Calculated properties

Q: What does r2SCAN+rVV10 give for a (11-20)-oriented surface of CPO-27-Cu (C8H2Cu2O6) (outermost layer Cu, subsurface O, from the bulk band edges)?
A: The electron affinity (EA) is 4.75 eV.

Task: estimate the r2SCAN meta-GGA result for the beta-TaON(001) surface (space group P21/c, No. 14) (outermost layer N, subsurface O, from the bulk band edges).
Answer: electron affinity (EA) 4.99 eV

Q: What does r2SCAN+U give for the LaNiO4(011) surface (space group P-1, No. 2) (outermost layer O, subsurface LaNi, from the bulk band edges)?
A: The electron affinity (EA) is 4.17 eV.

Task: estimate the r2SCAN+U result for the Mn2Sr2O5(100) surface (space group Pbam, No. 55) (outermost layer O (out of SrO), subsurface Mn, Sr (out of SrO) and O, from the bulk band edges).
Answer: electron affinity (EA) 2.30 eV

Q: What does HSE06 hybrid DFT give for the (10-2) surface of NaBC6H3F5 (space group P21) (ending in F over H, from the bulk band edges)?
A: The electron affinity (EA) is 1.81 eV.

Task: estimate the r2SCAN+rVV10 result for the GaCuTeSe(101) surface (space group I212121, No. 24) (outermost layer Te, subsurface Ga, from the bulk band edges).
Answer: electron affinity (EA) 4.34 eV

Task: estimate the HSE06 hybrid DFT result for the V2Mg2SrO8(110) surface (space group I41cd, No. 110) (outermost layer a half layer of O, subsurface O (out of MgV2O4), MgV2O3 (out of MgV2O4), a half layer of O and O, from the bulk band edges).
Answer: electron affinity (EA) 4.57 eV

Q: What does r2SCAN meta-GGA give for the Na3HS2O8(001) surface (space group P21/c, No. 14) (outermost layer O, subsurface Na (out of NaO), O (out of NaO) and SO, from the bulk band edges)?
A: The electron affinity (EA) is 0.55 eV.

Task: estimate the r2SCAN meta-GGA result for the ordered Mg0.75Zn0.25O(110) surface (space group P4/mmm, No. 123) (outermost layer Mg3ZnO4, subsurface Mg3ZnO4, from the bulk band edges).
Answer: electron affinity (EA) 1.31 eV

Task: estimate the HSE06 hybrid DFT result for the (001) surface of BaCa(O2)2 (space group P-1) (ending in half a plane of O over Ba, from the bulk band edges).
Answer: electron affinity (EA) -0.43 eV

Task: estimate the HSE06 hybrid DFT result for the MoTbO4F(10-2) surface (space group P21/c, No. 14) (outermost layer O, subsurface F and 2 O, from the bulk band edges) (remark: 4f levels left out).
Answer: electron affinity (EA) 3.60 eV

Task: estimate the HSE06 hybrid DFT result for the β-ZnC2O4(001) surface (outermost layer O, subsurface O and C, from the bulk band edges).
Answer: electron affinity (EA) 3.67 eV

Task: estimate the r2SCAN+rVV10 result for the InAgTeSe(010) surface (space group Cc, No. 9) (outermost layer InTeSe, subsurface Ag, from the bulk band edges).
Answer: electron affinity (EA) 4.95 eV

Q: What does HSE06 hybrid DFT give for the Y13Gd3O24(001) surface (space group C2, No. 5) (outermost layer YO2, subsurface Y2O, from the bulk band edges)?
A: The electron affinity (EA) is 0.41 eV.

Task: estimate the r2SCAN meta-GGA result for the rhombohedral Cr2S3(11-26) surface (outermost layer 3 S, subsurface Cr, from the bulk band edges).
Answer: electron affinity (EA) 5.12 eV

Q: What does HSE06 hybrid DFT give for the (001) surface of Cs2Li3GaO4 (space group Ibam) (ending in half a plane of Cs over 2 O, from the bulk band edges)?
A: The electron affinity (EA) is -2.50 eV.

Task: estimate the r2SCAN+rVV10 result for the ordered GeSe0.5S0.5(010) surface (space group Pmc21, No. 26) (outermost layer Ge, subsurface S, from the bulk band edges).
Answer: electron affinity (EA) 3.61 eV

Task: estimate the HSE06 hybrid DFT result for the Bi2Sr2Se5(0001) surface (space group P-3m1, No. 164) (outermost layer Se, subsurface Bi, from the bulk band edges).
Answer: electron affinity (EA) 4.90 eV

Q: What does r2SCAN meta-GGA give for the Bi2EuO4Br(001) surface (space group P4/mmm, No. 123) (outermost layer a half layer of Br, subsurface Bi, from the bulk band edges)?
A: The electron affinity (EA) is 6.11 eV.

Task: estimate the HSE06 hybrid DFT result for the VAlO4(010) surface (space group P-1, No. 2) (outermost layer O, subsurface AlO (out of Al2VO2), V, O, O and O, from the bulk band edges).
Answer: electron affinity (EA) 4.40 eV

Task: estimate the r2SCAN meta-GGA result for the Mg2CaAs2(10-12) surface (space group P-3m1, No. 164) (outermost layer As, subsurface Mg, from the bulk band edges).
Answer: electron affinity (EA) 2.88 eV

Task: estimate the HSE06 hybrid DFT result for the (102) surface of ZnTiN2 (space group I-42d) (ending in ZnTiN2 over ZnTiN2, from the bulk band edges).
Answer: electron affinity (EA) 2.50 eV

Q: What does HSE06 hybrid DFT give for the (001) surface of Cs2U2O7 (space group C2/m) (ending in Cs over O, from the bulk band edges)?
A: The electron affinity (EA) is 1.46 eV.

Task: estimate the HSE06 hybrid DFT result for the ScYGeO5(110) surface (space group C2/c, No. 15) (outermost layer O, subsurface YGeO, from the bulk band edges).
Answer: electron affinity (EA) 1.87 eV

Task: estimate the HSE06 hybrid DFT result for the CrBa2O5(20-1) surface (space group C2/m, No. 12) (outermost layer 2 O, subsurface Cr, from the bulk band edges).
Answer: electron affinity (EA) 3.11 eV

Task: estimate the HSE06 hybrid DFT result for the GaIn2As3(100) surface (space group I-4m2, No. 119) (outermost layer GaIn2As3, subsurface GaIn2As3, from the bulk band edges).
Answer: electron affinity (EA) 4.60 eV

Task: estimate the HSE06 hybrid DFT result for the (001) surface of MgAl4O7 (space group C2/c) (ending in O over 2 O, from the bulk band edges).
Answer: electron affinity (EA) 3.03 eV

Q: What does r2SCAN meta-GGA give for the In2Ba3O6(001) surface (space group I4/mmm, No. 139) (outermost layer O, subsurface Ba, from the bulk band edges)?
A: The electron affinity (EA) is 3.06 eV.

Task: estimate the r2SCAN meta-GGA result for the paracelsian-type Ga2SrSi2O8(010) surface (outermost layer O (out of 3 O), subsurface GaSiO2, 2 O (out of 3 O) and O, from the bulk band edges).
Answer: electron affinity (EA) 3.44 eV

Task: estimate the r2SCAN meta-GGA result for the chalcopyrite MgGeP2(101) surface (outermost layer a half layer of P, subsurface Mg, from the bulk band edges).
Answer: electron affinity (EA) 3.18 eV

Task: estimate the r2SCAN meta-GGA result for the AlMg2CuSe4(110) surface (space group I-42m, No. 121) (outermost layer Mg2Se2, subsurface CuAlSe2, from the bulk band edges).
Answer: electron affinity (EA) 3.48 eV

Task: estimate the HSE06 hybrid DFT result for the (001) surface of BaRh2(P2O7)2 (space group P-1) (ending in O over O, from the bulk band edges).
Answer: electron affinity (EA) 5.54 eV